r²SCAN+rVV10 gives K2AuNbO4 [#38] a frequency of the softest optical mode at the Brillouin-zone center of 78 1/cm and a max. Gamma-point phonon frequency (incl. LO/TO splitting) of 834 1/cm.
HSE06 predicts that CuZnSn3P5 [#5] has a calculated lowest direct bandgap of 0.89 eV and a calculated band-gap energy (incl. SOC) of 0.89 eV.